Computed values

Si, N at an interstitial site neighboring a substitutional N atom, in its lowest form at each charge by r2SCAN → minimum principal component of the elastic dipole tensor for q = 0 (positive = expansive) -21.9 eV, second-largest principal component of the elastic dipole tensor for charge state 0 (positive if the defect expands the lattice) -9.0 eV, maximum eigenvalue of the elastic dipole tensor P_ij for q = 0 (positive = expansive) -4.9 eV
aqueous conversion of [Zn(HO2)3(H2O)2]⁻ (trigonal bipyramidal, singlet, ligand bound by 3 O, protonated at O ×3) to [Zn(HO2)2(H2O2)(OH)]⁻ (tetrahedral, singlet, ligand bound by 2 O and 1 OH, protonated at O ×3 and coordinated O), balanced by liquid water; ligand, in any protonation state: peroxide by ωB97M-V/SMD//B3LYP-D4 with no outer waters (remark: not checked against measurements) → standard ΔG at 25 °C -6.4 kJ mol⁻¹
aqueous-phase reaction between HCl and SiF2(OH)(OSiH3) forming SiH3(OH) and SiF2Cl(OH), undissociated molecules at 1 mol/L in pure water, no explicit solvent by DLPNO-CCSD(T)/CBS//B3LYP-D4 plus ωB97M-V/SMD solvation (remark: checked against only a few measurements) → reaction free energy at 25 °C 28.7 kJ mol⁻¹
the gas-phase reaction IrI3 → IrI2 + I by a collision-limit estimate on CCSD(T)//PBE0-D3(BJ) with Lindemann falloff (remark: not checked against measurements; the program warned about an electronic state; a ground state's spin is unsure; spin-orbit coupling is treated only roughly) → upper bound on the rate constant as log10(k/s⁻¹), 300 °C, 100 Pa N2 1.0
gas-phase dissociative ionization e⁻ + AlCl2(OMe) → AlCl2⁺ + OCH3 + 2 e⁻ by PBE0-D3(BJ)//ωB97X-D3(BJ) (remark: not checked against measurements) → thermodynamic threshold energy at 0 K 12.47 eV
(2×2) phase of fcc-site O on Ir(111) at 1/4 ML coverage, surface O atom (bonded to 3 Ir, and to Al of the adsorbate; 0.1 Å above the adsorbate-free surface's top heavy atom) beside intact adsorbed AlCl3, coverage 0.98 per nm² by r2SCAN+rVV10 → minimum O–Ir bond length 2.12 Å, d_max(O–Ir) 2.16 Å, O–Al(ads) bond length 1.80 Å
transition state for diffusion of N into the Si-terminated C54-TiSi2(111) surface, axes a < b < c, 1.5 N atoms/nm², between its most stable site on the surface and that up to 2.15 Å deep by rev-vdW-DF2 (remark: the clean surface is partly reconstructed) → N local-mode frequency, lower of two normal to the migration path, host frozen 381 cm-1, frequency ν of the stiffer of the two N vibrations perpendicular to the diffusion path, host held fixed 603 cm-1
the reaction CH2OH* → CHOH* + H* on Si/Ti-terminated Ti5Si3(0001) by harmonic transition-state theory on r2SCAN+rVV10//rev-vdW-DF2 (remark: the same calculation in rev-vdW-DF2 missed its lab check on barriers; run without spin, with rev-vdW-DF2's change with spin added; the program warned about an electronic state; the barrier may be too low, as DFT didn't follow the whole path) → log10 of the forward rate constant in s⁻¹ at 200 °C 3.0, log10 of the forward rate constant in s⁻¹ at 300 °C 4.8, log10 of the forward rate constant in s⁻¹ at 400 °C 6.1, log10 of the reverse rate constant in s⁻¹ at 300 °C, per site at unit coverages -2.8
intermediate in the gas-phase ligand-exchange reaction WF6 + TiCl4 → WClF5 + TiCl3F, singlet, with both the old and the new bonds by r2SCAN-D4//ωB97X-D3(BJ) (remark: not checked against measurements) → enthalpy at 298 K with respect to the infinitely separated reactants 49.0 kJ mol⁻¹
SiCl4 on an a-SiO2 slab with surface densities of 2.1 trimethylsiloxy and 2.1 OH per nm², coverage 0.69 per nm², intact by r2SCAN+rVV10 (remark: not checked against measurements; one small patch, and a learned potential made the glass) → electronic adsorption energy ΔE_ads, exothermic negative -0.45 eV
dissociative attachment process e + Al(O)H → H⁻ + AlO in the gas phase by PBE0-D3(BJ)//ωB97X-D3(BJ) (remark: not checked against measurements) → thermodynamic threshold energy at 0 K 2.33 eV
amorphous WO3 with 4.1 × 10¹⁴ OH/cm² (model of W native oxide), reaction C2H5O* → C2H4O + H* at a full inhibitor layer of ethanol (bound by EtOH + OH* → C2H5O* + H2O; 3.4 per nm²), 1.46 nm² cell by transition-state theory on optB88-vdW//r2SCAN+rVV10 (remark: r2SCAN+rVV10 missed its lab check on layers' densities and losses; may be too low, as electrons probably enter the slab's coarsely sampled conduction band; one patch of a glass that a learned potential made; the loss may only thin the layer; with estimated vibrations) → lg(r_net / s⁻¹) per site, competing pathways excluded, T = 150 °C -17.6, lg(r_net / s⁻¹) per site, competing pathways excluded, T = 250 °C -11.0, lg(r_net / s⁻¹) per site, competing pathways excluded, T = 350 °C -6.6, lg(r_net / s⁻¹) per site, competing pathways excluded, T = 450 °C -3.4
CHC(O)CHCO* → CC(O)CHCO* + H* on Ru(10-11) by RPBE//rev-vdW-DF2 → transition-state energy relative to the adsorbed reactant 0.58 eV
the Σ9 (552)/(-1-12)[1-10] asymmetric tilt grain boundary in CsCl-type NiAl by r2SCAN (remark: may depend on the cell's size) → shortest aluminum-aluminum distance 2.53 Å, shortest Al–Ni interatomic distance 2.23 Å, shortest nickel-nickel distance 2.38 Å
gaseous BMe2(NSi2H6), name: (disilylamino)dimethylborane by binary-encounter-Bethe (BEB) theory on Hartree-Fock orbitals with an ωB97M-V threshold (remark: not checked against measurements) → total EI cross section (70 eV) 17.2 Å², total EI cross section (100 eV) 16.5 Å², total EI cross section (200 eV) 12.8 Å², total EI cross section (500 eV) 7.35 Å², total EI cross section (1000 eV) 4.41 Å²
the reaction cyclo[CH2CH2CH2CH2CH2]* → cyclo[CH2CH2CH2CH2CH]* + H* on Mo(321) by r2SCAN+rVV10//rev-vdW-DF2 (remark: the same calculation in rev-vdW-DF2 missed its lab check) → transition-state energy relative to the adsorbed reactant 0.34 eV, transition-state level on the energy profile, with the gas-phase reactant as zero -0.50 eV